Simulation summary

At the DFT-HSE06 level, cesium tetrabromopalladate(II) in I4/mmm shows an enthalpy of formation of -1.45 eV/atom.
According to PET-OMat-S (machine-learned potential), Ru<sub>2</sub>CuAl<sub>3</sub> in P4/mmm has an enthalpy of formation of -0.57 eV/atom.
At the SevenNet-l3i5 (machine-learned potential) level, Ti<sub>5</sub>MoN<sub>6</sub> in P-3m1 shows an enthalpy of formation of -1.49 eV/atom.
According to rVV10, Bi<sub>3</sub>ScSe<sub>3</sub>Te<sub>3</sub> in R3m has an enthalpy of formation of -0.53 eV/atom.
According to RPA@r2SCAN, Rh<sub>3</sub>PtB<sub>4</sub> in C222 has an enthalpy of formation of 0.12 eV/atom.
According to DFT (LDA), Pd<sub>3</sub>CuAg<sub>2</sub>O<sub>6</sub> in P2/m has an enthalpy of formation of -0.68 eV/atom.
At the DFT (LDA) level, Pb3Sn2SeTe4 in I4mm shows an enthalpy of formation of -0.35 eV/atom.
According to TM, Ti4O5 in I4/m has an enthalpy of formation of -2.82 eV/atom.
According to DFT-PBEsol, LiLaS<sub>2</sub> in I4<sub>1</sub>/amd has an enthalpy of formation of -1.84 eV/atom.
At the AM05 level, magnesium metasilicate in C2/m (remark: doubtful: it includes the strain energy of another functional's geometry) shows an enthalpy of formation of -2.73 eV/atom. Experiment gives MgSiO3 (enstatite, Pbca) a formation enthalpy of -1549 kJ/mol (298 K).
At the DFT-HSE06 level, InCrO<sub>2</sub> in R-3m shows an enthalpy of formation of -1.77 eV/atom.
At the SevenNet-l3i5 (machine-learned potential) level, Pd<sub>6</sub>In<sub>3</sub>Ti<sub>2</sub>Ga in Cmmm shows an enthalpy of formation of -0.57 eV/atom.
At the r2SCAN+SOC level, SrMgCu in P4/nmm shows an enthalpy of formation of -0.03 eV/atom.
At the DFT-r2SCAN level, In4GaP4As in I-4m2 shows an enthalpy of formation of -0.38 eV/atom.
According to DFT-HSE06, Sn3Pb3Si2 in P3m1 has an enthalpy of formation of 0.28 eV/atom.
At the OFR2 level, CrW<sub>2</sub>Ni<sub>9</sub> in P-3m1 (remark: doubtful: it includes the strain energy of another functional's geometry) shows an enthalpy of formation of 0.03 eV/atom.
According to DFT-HSE06, Mg2S3O in P21 (remark: doubtful: it includes the strain energy of another functional's geometry) has an enthalpy of formation of -1.18 eV/atom.
At the DFT-PBEsol level, Ir<sub>2</sub>Si in Fm-3m shows an enthalpy of formation of -0.46 eV/atom.
At the PET-MAD-S 1.6 (machine-learned potential) level, LiBaAs in P-6m2 shows an enthalpy of formation of -1.15 eV/atom.
At the DFT-r2SCAN level, K<sub>2</sub>ScInI<sub>4</sub>Br<sub>2</sub> in P-1 shows an enthalpy of formation of -1.61 eV/atom.
According to DFT-PBEsol, CaCrOS in Cmc21 has an enthalpy of formation of -1.69 eV/atom.
According to DFT-PBEsol, La<sub>2</sub>CdSi in Pmmm has an enthalpy of formation of -0.47 eV/atom.
At the r2SCAN+rVV10 level, Pb<sub>4</sub>Te<sub>2</sub>BrCl<sub>3</sub> in Cm shows an enthalpy of formation of -0.98 eV/atom.
According to SCAN+rVV10, Ti<sub>6</sub>InSn in P-6m2 has an enthalpy of formation of -0.32 eV/atom.
At the DFT-HSE06 level, magnesium germanium nitride in P6<sub>3</sub>/mmc shows an enthalpy of formation of 0.21 eV/atom.
At the PET-OMAD-S (machine-learned potential) level, BaCaLa<sub>2</sub>Au in P4/mmm shows an enthalpy of formation of -0.12 eV/atom.
At the DFT-PBEsol level, K3O4F in I4/mmm shows an enthalpy of formation of -1.28 eV/atom.
At the optB88-vdW level, Sn<sub>2</sub>Pb<sub>2</sub>SeTe<sub>3</sub> in R3m (remark: doubtful: it includes the strain energy of another functional's geometry) shows an enthalpy of formation of -0.40 eV/atom.
At the MACE-MPA-0 (machine-learned potential) level, Y<sub>5</sub>GaN<sub>6</sub> in P2/m shows an enthalpy of formation of -1.37 eV/atom.
According to PBEsol+D3(BJ), Li2HgTe2 in I4/mmm has an enthalpy of formation of -0.45 eV/atom.
At the DFT-r2SCAN level, ZrTi<sub>3</sub>N<sub>4</sub>O<sub>2</sub> in Cm shows an enthalpy of formation of -2.18 eV/atom.
At the MS2 level, RhAg<sub>2</sub>CuAl<sub>4</sub> in P3m1 (remark: doubtful: it includes the strain energy of another functional's geometry) shows an enthalpy of formation of -0.31 eV/atom.